Computed values

formula, space group, system, method, result
rhombohedral Hf5CN4, R-3m, +1.5% biaxial strain in the (0001) plane, PBE, cell volume per atom 12.1 Å^3/atom
Ba2TiTaO6, P4/mmm, -, PBE, lattice parameter along the a axis 4.073 Å; unit cell dimension c 8.169 Å; volumetric mass density 7.345 g cm⁻³; average nearest-neighbor distance 2.184 Å; shortest Ta–neighbor distance in the first coordination shell 2.015 Å; longest Ta–X distance (X = first-shell neighbor) 2.037 Å